Simulation summary

According to ωB97X-D3(BJ), gaseous CFBrI2⁻ (doublet, anion of: bromofluorodiiodomethane) has a F Hirshfeld spin population of 0.02, a Br Hirshfeld spin population of 0.09, a lowest Hirshfeld spin population on a single I atom of 0.16 and a highest I Hirshfeld spin population of 0.43.
According to ωB97X-D3(BJ), gaseous CH2FBr⁺ (doublet, cation of: bromofluoromethane) has a F Hirshfeld spin population of 0.00 and a Br Hirshfeld spin population of 0.92.
According to ωB97X-D3(BJ), gaseous SiH2FBr⁺ (doublet, cation of: bromofluorosilane) has a F Hirshfeld spin population of 0.00 and a Br Hirshfeld spin population of 0.92.
At the ωB97X-D3(BJ) level, gaseous SiHFI2⁻ (doublet, anion of: fluorodiiodosilane) shows a F Hirshfeld spin population of 0.03 and a Hirshfeld spin population on each I atom of 0.23.